Calculated properties

Task: estimate the vdW-DF2 result for bis(N,N'-diisopropylacetamidinato)nickel adsorbed on bare Cu(111) (coverage 0.67 per nm², intact).
Answer: shortest bond from adsorbate Ni to surface Cu 2.56 Å